| crystal | case | theory | remark | result |
|---|---|---|---|---|
| Os(C5H5)2 as a crystalline solid | molecular crystal, space group Pnma, 4 formula units per primitive cell, hypothetical packing copied from the Ru analogue | r²SCAN+rVV10//rev-vdW-DF2 | the same calculation in rev-vdW-DF2 missed its lab check on differences between like compounds | vibrationless sublimation energy Δ_subE at 0 K 100.7 kJ/mol; heat of sublimation at 298 K 94.4 kJ/mol |
| amorphous HfO2 with 6.7 OH per nm² | band of the bend of OH bonded to Hf (mixed with the bend of OH bonded to two Hf; the lower in wavenumber of 2 such; one mode per cell), 1.2 nm² cell | r²SCAN+rVV10 | one small patch, and a learned potential made the glass | contribution of the assigned motion to the band 53 % |
| the reaction cyclo[CH(SiH)CHCHCHCH]* → (Cp)* + SiH* on Si-terminated CoSi2(111) | - | optB88-vdW//rev-vdW-DF2 | the same calculation in rev-vdW-DF2 missed its lab check; the barrier may be too low, as DFT didn't follow the whole path | reaction barrier measured from the adsorbed reactant 1.06 eV |
| hydroxylated monoclinic ZrO2(-111) (4.5 bridging OH per nm²) with adsorbed CH2 | 0.75 intact molecules per nm² | rev-vdW-DF2//r²SCAN+rVV10 | not checked against measurements | E_ad (negative values indicate attraction to the surface) -2.76 eV |